cyclo[CCHCH(O)CH2CH2CH] adsorbed on Ru(0001)
functional: optB88-vdW//rev-vdW-DF2
remark: the same calculation in rev-vdW-DF2 missed its lab check
formation energy w.r.t. H2O(g) + CH4(g) + H2(g): 4.98 eV